DFT results

According to r2SCAN on HSE06 geometries, a La-on-Hf substitution in monoclinic HfO2 (space group P21/c, no. 14) (charge +2, spin 3/2, about C1 symmetry, nucleus: O with 1 O at 2.09 Å and 4 Hf at 2.20 to 2.45 Å, 7.0 Å from the atom with the most spin) (remark: a lower, rearranged state exists; in a test radical the isotropic part was over 25% off the all-electron value) has an isotropic ¹⁷O hyperfine constant A_iso of -31.0 MHz and an anisotropic ¹⁷O hyperfine coupling constant b (A∥ = a + 2b) of -23.1 MHz.
At the PBEsol on HSE06 geometries level, a vacant O site in α-quartz O2Si (space group P3221, no. 154) (charge -1, spin 1/2, about C1 symmetry, nucleus: O with 2 Si at 1.60 to 1.62 Å, 3.74 Å from the atom with the most spin) (remark: a lower, rearranged state exists) shows an isotropic ¹⁷O hyperfine constant A_iso of -10.6 MHz, an anisotropic ¹⁷O hyperfine coupling constant b (A∥ = a + 2b) of -0.72 MHz, an electric quadrupole interaction constant eQV_zz/h of O-17 of -5.27 MHz and a Voronoi atomic spin population ρ of 0.018 electrons.
At the DD-PBE0 on HSE06 geometries level, an In-on-Al substitution in alpha-Al2O3 (space group R-3c, no. 167) (charge -1, spin 1/2, about C3 symmetry, nucleus: O with 3 Al at 1.80 to 1.90 Å and 1 In at 2.10 Å, 2.1 Å from the atom with the most spin, mean of 3 alike) (remark: this charge is never the stable one) shows an isotropic ¹⁷O hyperfine constant A_iso of -152 MHz, an anisotropic ¹⁷O hyperfine coupling constant b (A∥ = a + 2b) of -16.4 MHz and a Voronoi atomic spin population ρ of 0.110 electrons.